[r2SCAN, for the best-conducting or the mean polarisation] Mo3O6F2 (space group P2/m), wavelength: 555, thickness: 200: lowest plasmon energy (best-conducting or mean polarization) = 2.13 eV
[r2SCAN, for the best-conducting or the mean polarisation] Ta2Zn3Al14Ge (space group I4/mmm): lowest plasmon energy (best-conducting or mean polarization) = 16.80 eV
[r2SCAN, for the best-conducting or the mean polarisation] Sn₃Li₈Na₄Sb (space group I4/mmm, no. 139): lowest plasmon energy (best-conducting or mean polarization) = 1.77 eV
[r2SCAN, for the best-conducting or the mean polarisation] MoTi₂Zr₂ (space group R3̄m, no. 166) (remark: above a zero of ε1 at 1.26 eV that is too damped to count): lowest plasmon energy (best-conducting or mean polarization) = 13.68 eV
[PBEsol, for the best-conducting or the mean polarisation] VTiSi₄ (space group F222, no. 22), wavelength: 250, thickness: 10 (remark: above a zero of ε1 at 0.71 eV that is too damped to count): lowest plasmon energy (best-conducting or mean polarization) = 19.64 eV
[r2SCAN, for the best-conducting or the mean polarisation] Na3GaVO4 (space group P3m1): lowest plasmon energy (best-conducting or mean polarization) = 1.84 eV
[r2SCAN+rVV10, for the best-conducting or the mean polarisation] Hf₃ScS₆ (space group C2/m, no. 12) (remark: above a zero of ε1 at 2.05 eV that is too damped to count): lowest plasmon energy (best-conducting or mean polarization) = 20.39 eV
[r2SCAN, for the best-conducting or the mean polarisation] SnIn (space group I4₁md, no. 109): lowest plasmon energy (best-conducting or mean polarization) = 12.27 eV
[r2SCAN+rVV10, for the best-conducting or the mean polarisation] ZrMg₂S₃ (space group P3̄m1, no. 164): lowest plasmon energy (best-conducting or mean polarization) = 2.10 eV
[r2SCAN, for the best-conducting or the mean polarisation] Nb₂Ac₂O₇ (space group Fd3̄m, no. 227): lowest plasmon energy (best-conducting or mean polarization) = 1.08 eV
[r2SCAN, for the best-conducting or the mean polarisation] Ga₅Sc₃ (space group Pnma, no. 62) (remark: above a zero of ε1 at 1.24 eV that is too damped to count): lowest plasmon energy (best-conducting or mean polarization) = 14.39 eV
[r2SCAN, for the best-conducting or the mean polarisation] Zr₉S₂ (space group P2₁/c, no. 14) (remark: above a zero of ε1 at 8.25 eV that is too damped to count): lowest plasmon energy (best-conducting or mean polarization) = 18.27 eV
[r2SCAN, for the best-conducting or the mean polarisation] La₅Sr₄C₁₈ (space group C2/c, no. 15): lowest plasmon energy (best-conducting or mean polarization) = 2.10 eV
[r2SCAN, for the best-conducting or the mean polarisation] Mg7TiNbO6N3 (space group P3m1): lowest plasmon energy (best-conducting or mean polarization) = 1.64 eV
[r2SCAN+rVV10, for the best-conducting or the mean polarisation] BiTe (space group R3m) (remark: above a zero of ε1 at 0.22 eV that is too damped to count): lowest plasmon energy (best-conducting or mean polarization) = 16.48 eV
[r2SCAN, for the best-conducting or the mean polarisation] W4MoReO16F2 (space group C2/m): lowest plasmon energy (best-conducting or mean polarization) = 1.91 eV
[r2SCAN+rVV10, for the best-conducting or the mean polarisation] Li7MgCu4Ge3Si (space group P-43m): lowest plasmon energy (best-conducting or mean polarization) = 2.08 eV
[r2SCAN, for the best-conducting or the mean polarisation] Ti₃Li₂O₆ (space group Fddd, no. 70): lowest plasmon energy (best-conducting or mean polarization) = 1.80 eV
[r2SCAN, for the best-conducting or the mean polarisation] Ni₂LaSi₂ (space group I4/mmm, no. 139) (remark: above a zero of ε1 at 1.83 eV that is too damped to count): lowest plasmon energy (best-conducting or mean polarization) = 15.41 eV
[r2SCAN, for the best-conducting or the mean polarisation] LiPo₄Te₃ (space group Immm, no. 71): lowest plasmon energy (best-conducting or mean polarization) = 4.53 eV
[r2SCAN, for the best-conducting or the mean polarisation] MoWFeBa₃O₉ (space group P4mm, no. 99), wavelength: 555, thickness: 200: lowest plasmon energy (best-conducting or mean polarization) = 0.84 eV, photon energy at which the interband ε2 reaches 1 for the best-conducting or the mean polarization = 0.64 eV
[r2SCAN, for the best-conducting or the mean polarisation] Ba2Ag7 (space group Cmcm) (remark: above a zero of ε1 at 4.29 eV that is too damped to count): lowest plasmon energy (best-conducting or mean polarization) = 7.67 eV
[PBEsol, for the best-conducting or the mean polarisation] Th₄Ca₂P₅ (space group P3̄m1, no. 164), wavelength: 555, thickness: 200: lowest plasmon energy (best-conducting or mean polarization) = 1.48 eV
[r2SCAN, for the best-conducting or the mean polarisation] Y₂Ca₂TeSe₃ (space group R3̄m, no. 166) (remark: above a zero of ε1 at 1.25 eV that is too damped to count): lowest plasmon energy (best-conducting or mean polarization) = 2.00 eV